DFT results

ωB97M-V//ωB97X-D3(BJ) run on dissociative attachment of a free electron to GaHBr₂ (gas phase, products GaBr₂⁻ and H) (remark: not checked against measurements) finished: Eth (thermochemical, 0 K) = 0.00 eV